r2SCAN run on amorphous InGaZnO4 of low density (5.24 g/cm³), O atom (bonded to 1 Ga and 2 Zn; 2.67 Å from the defect) at an O vacancy (charge 0; the missing O was bonded to 1 In and 3 Zn; nearest metals Zn at 1.8 Å, In at 1.9 Å, Zn at 2.3 Å and Zn at 2.7 Å) (remark: such values missed their lab check; a learned potential made the glass) finished: nuclear quadrupole coupling constant C_Q of ¹⁷O = 5.29 MHz, EFG asymmetry parameter η = 0.72
r2SCAN run on a-InGaZnO (In:Ga:Zn = 3:1:2), O atom (bonded to 1 In, 1 Ga and 1 Zn; 3.12 Å from the defect) at interstitial H (charge -1; as a hydroxyl; nearest metals In at 2.6 Å, In at 2.6 Å, Ga at 2.7 Å, Zn at 2.8 Å and In at 3.1 Å) (remark: such values missed their lab check; a learned potential made the glass; it may ionize in a larger cell; metals trap two of the electrons, and in HSE06 such forms are almost never as stable as charge +1) finished: nuclear quadrupole coupling constant C_Q of ¹⁷O = 4.67 MHz, EFG asymmetry parameter η = 0.53